First-principles data

formula & symmetry & case & functional & remark & result \\
\hline
In2NP & P-3m1 & - & LDA & - & volume 16.2 Å3/atom \\
ordered In0.5Ga0.5As & P3m1 & +1.5% equibiaxial strain in (11-20) & GGA-PBE & without LO-TO splitting & highest-frequency Γ mode without LO–TO splitting 224 cm⁻¹ \\
AlB2N3 & Cmc21 & -1.6% equibiaxial strain in (010) & GGA-PBE & - & electron effective mass 0.85 mₑ \\
Sn4Ge2SeTe5 & P3m1 & -3% equibiaxial strain in (0001) & SevenNet-0 (machine-learned potential) & - & volume 30.0 Å3/atom \\